First-principles data

SiHCl2 on Co/Si-terminated CoSi(100) at an EtCp precoverage of 1.9 per nm², lateral cell area: 1.56 nm² by r2SCAN+rVV10//rev-vdW-DF2 (remark: the same calculation in rev-vdW-DF2 missed its lab check on clean surfaces; the slab's lower magnetic state isn't used) → ΔEf (vs. HCl(g), SiH4(g), H2(g)) -3.18 eV
H interstitial in amorphous In-Mg-O (In:Mg = 5:1), site-averaged, Fermi level at the conduction band minimum (n-type limit), ½H2 reference by hybrid DFT (HSE06) (remark: a learned potential made the glass; not checked against measurements) → formation energy of the defect in the +1 charge state -1.08 eV, defect formation energy for q = -1, with only the hydride counted at q = -1 1.54 eV
SiF* on Pt(111) by RPBE//rev-vdW-DF2 (remark: the same calculation in rev-vdW-DF2 missed its lab check) → ΔEf (vs. HF(g), SiH4(g), H2(g)) -2.96 eV
extra oxygen atom in an interstitial position near the boundary between HfO2 (amorphous) and MoS2 (monolayer), 0.2 Å into the monolayer MoS2 from interface 2, bonded to 1 Hf + 1 S at charge 0, bonded to 1 H + 2 Hf at charge -2, Fermi level at the VBM of monolayer MoS2, against O2 molecules by r2SCAN+rVV10 (remark: one site in one model; not checked against measurements) → formation energy, charge state 0 -0.84 eV, formation energy, charge state -1 0.98 eV
one F atom replacing one O atom in amorphous Ga-Zn oxide (Ga:Zn atomic ratio 1:5), fourfold O site in the pristine host with Ga at 1.87 Å and Zn at 2.02, 2.03 and 2.12 Å, EF = EC, ½F2 and ½O2 as references by HSE06 (relaxed in HSE06) (remark: a learned potential made the glass; not checked against measurements; one site in one model; includes a lasting rearrangement of the glass) → formation energy of the defect in the +1 charge state -0.97 eV
C* on O-precovered, Si-terminated tetragonal WSi2(112) (12.1 O/nm²), lateral cell area: 1.24 nm² by RPBE//rev-vdW-DF2 (remark: the same calculation in rev-vdW-DF2 missed its lab check on clean surfaces; the surface itself rearranges; the layer rearranges into a higher form than its reference, and a lower one may exist; may include a further rebuilding of the surface) → formation energy relative to CH4(g) and H2(g) 2.62 eV, weakening of adsorption relative to the clean surface (positive if weaker) 0.16 eV
Cl at an interstitial site in amorphous In-Ga-Zn oxide (In:Ga:Zn = 1:1:4 at. ratio), at a site where it rests at charge -1 as a chloride ion, with Cl bonded to Zn at 2.43 Å, In at 2.57 Å, Zn at 2.77 Å, Fermi level at the conduction band minimum, against ½Cl2 by HSE06 (relaxed in HSE06) (remark: a learned potential made the glass; not checked against measurements; one site in one model; includes a lasting rearrangement of the glass) → formation energy of the defect in the -1 charge state -1.48 eV
Hf(CpH)(NH2) adsorbed on Hf/N-terminated HfN(100) by r2SCAN+rVV10//rev-vdW-DF2 (remark: the same calculation in rev-vdW-DF2 missed its lab check) → E_form using solid Hf and CH4, NH3 and H2 gases as references 3.53 eV
interface-adjacent O interstitial in the Al2O3/Al0.25Ga0.75N(0001) heterostructure, 5.4 Å into the Al0.25Ga0.75N from interface 2, the N face, (000-1), of Al0.25Ga0.75N against Al2O3, bonded to 2 Al + 2 Ga at charge +2, bonded to 2 Al + 1 N at charge 0, Fermi level at the VBM of Al0.25Ga0.75N, against O2 molecules by hybrid DFT (HSE06) (remark: one site in one model; not checked against measurements) → formation energy, charge state 0 0.99 eV
H_i near HfO2/In-terminated InP(001), 6.2 Å into the InP from interface 2, the lower cation-terminated (001) face of InP against HfO2, bonded to 1 P at charge +1, bonded to 1 In at charge -1, Fermi level at the VBM of InP, against H2 molecules by HISS (remark: one site in one model; its depth differs with its charge; not checked against measurements) → formation energy, charge state +1 -0.20 eV, formation energy, charge state -1 2.91 eV
V_Ge near the GeO2/Ge(001) interface, 0.1 Å into the amorphous GeO2 from interface 2, at a site bonded to 1 Ge + 3 O, Fermi level at the VBM of Ge, against Ge by DFT (r2SCAN) (remark: one site in one model; includes a wider rearrangement of the stack; the carrier is trapped on other atoms nearby; not converged with the cell's size; not checked against measurements) → formation energy, charge state +1 1.26 eV
SiH3SiH2SiH2 adsorbed on Si-terminated IrSi(011) (axes b < a < c) precovered with 5.1 F per nm², 1.57 nm² cell by RPBE//rev-vdW-DF2 (remark: the same calculation in rev-vdW-DF2 missed its lab check on clean surfaces) → formation energy relative to SiH4(g) and H2(g) -0.46 eV
AlH3I adsorbed on Al/Cu-terminated η2-CuAl(001) (axes b < c < a) by RPBE//rev-vdW-DF2 (remark: the same calculation in rev-vdW-DF2 missed its lab check) → reaction energy of formation from solid aluminum, gaseous HI and gaseous H2 -2.13 eV
SiH3SiH2 adsorbed on O-precovered Ru(10-15) with 8.9 O atoms per nm², lateral cell area: 1.35 nm² by optB88-vdW//rev-vdW-DF2 (remark: the same calculation in rev-vdW-DF2 missed its lab check on clean surfaces; the layer rearranges into a higher form than its reference, and a lower one may exist; an adsorbate has partly split; an adsorbed state may be short-lived; the search may have missed a lower arrangement of the layer) → formation energy relative to SiH4(g) and H2(g) -1.81 eV, weakening of adsorption relative to the clean surface (positive if weaker) 1.92 eV
interstitial O near the interface of HfO2/SiO2 on Si(110), 1.1 Å into the amorphous HfO2 from interface 3, the second interface of SiO2 with HfO2, bonded to 3 Hf + 1 O at charge 0, bonded to 2 Hf at charge -2, Fermi level at the VBM of Si, against O2 molecules by HISS (remark: one site in one model; its depth differs with its charge; not checked against measurements) → formation energy, charge state -2 0.34 eV
SiCH3 adsorbed on Ni/Si-terminated NiSi(010) (axes b < a < c) by RPBE//rev-vdW-DF2 (remark: the same calculation in rev-vdW-DF2 missed its lab check) → ΔEf (vs. CH4(g), SiH4(g), H2(g)) -0.29 eV